Simulation summary

We ran r²SCAN on Au4ScSn in #191 and found that its V/N is 19 Å^3/atom. We ran WC on CuIn2PSe2 in #119 (under 8 GPa) and found that its V/N is 23 Å^3/atom. We ran GGA-PBEsol on RbSrCaO6I in R3 and found that its V/N is 16 Å^3/atom. When As4GeMg2Pb in #82 is calculated with MACE-MPA-0 (machine-learned potential), the V/N is 28 Å^3/atom.